Computed values

Ge6Si5C3 [Cm], uniaxial strain ε = -2% along [001]; r2SCAN meta-GGA; a: 25.82 Å; b-axis lattice constant: 3.605 Å; lattice constant c: 5.052 Å; crystal density: 4.404 g/cc; average nearest-neighbor distance ⟨d_NN⟩: 2.065 Å; shortest Si–X distance (X in the first shell): 1.907 Å
C4H2N2O4 [P21/c], under 4.5 GPa pressure; rVV10; a: 4.818 Å; b-axis lattice constant: 8.414 Å; lattice constant c: 6.155 Å; crystal density: 2.278 g/cc; average nearest-neighbor distance ⟨d_NN⟩: 1.164 Å
XeF4 [I4/m]; HSE06+D3; a: 5.580 Å; lattice constant c: 5.454 Å; crystal density: 4.054 g/cc; average nearest-neighbor distance ⟨d_NN⟩: 1.949 Å; shortest F–X distance (X in the first shell): 1.949 Å; longest center-to-vertex distance in the F coordination polyhedron: 1.949 Å; vs measured: XeF4 (monoclinic, P21/c): density 4.04 g/cm³ (X-ray diffraction)
Ge2H4O2SSe [Pc], under 4 GPa pressure; HSE06+D3; a: 5.489 Å; b-axis lattice constant: 5.894 Å; lattice constant c: 8.283 Å; crystal density: 3.840 g/cc; average nearest-neighbor distance ⟨d_NN⟩: 1.597 Å; shortest H–X distance (X in the first shell): 1.502 Å
In3GaAs4 [I4/mmm], -0.8% biaxial strain in the (001) plane; r2SCAN meta-GGA; a: 5.572 Å; lattice constant c: 11.24 Å; crystal density: 6.797 g/cc; average nearest-neighbor distance ⟨d_NN⟩: 2.738 Å; shortest Ga–X distance (X in the first shell): 2.654 Å; longest center-to-vertex distance in the Ga coordination polyhedron: 2.786 Å
TiAl3Cu12 [Fmm2]; r2SCAN meta-GGA; a: 8.432 Å; b-axis lattice constant: 10.22 Å; lattice constant c: 9.054 Å; crystal density: 7.589 g/cc; average nearest-neighbor distance ⟨d_NN⟩: 2.528 Å; shortest Cu–X distance (X in the first shell): 2.506 Å
MnC18N5H16O4 [P-1], uniaxial strain ε = +4.5% along [001]; r2SCAN+rVV10 (remark: doubtful); a: 6.140 Å; b-axis lattice constant: 6.495 Å
Pt2Au3 [R-3m], under 8 GPa pressure; r2SCAN meta-GGA; a: 2.812 Å; lattice constant c: 34.99 Å; crystal density: 20.41 g/cc; average nearest-neighbor distance ⟨d_NN⟩: 2.812 Å; shortest Au–X distance (X in the first shell): 2.812 Å; longest center-to-vertex distance in the Au coordination polyhedron: 2.880 Å